Task: estimate the vdW-DF-cx result for a Ni-on-Rh substitution (Ni_{Rh}) in a sheet of RhAlCl6 (1 out of 4).
Answer: total spin magnetic moment of the cell 1 μ_B and maximum atom-resolved spin moment 0.879 μ_B